Simulation summary

- Hg₃Mg₃Se₄S₂ in Cm: LDA (remark: doubtful: it includes the strain energy of another functional's geometry) E_mix (ref. HgMgS₂ and HgMgSe₂, both P3m1) 1.862 meV/atom